Simulation summary

At the r2SCAN+rVV10 level, a Cl atom (in Cl3Si; bonded to Si; one of 2 alike) of the adsorbed product of the step SiCl4 → SiCl3* + Cl* on pristine monoclinic HfO2(-111) (adsorbed at an areal density of 0.76/nm²) (remark: the product may have lower forms) shows an interatomic distance between bonded Cl and Si atoms of 2.02 Å and a z − z(top heavy atom of the adsorbate-free surface) of 3.0 Å.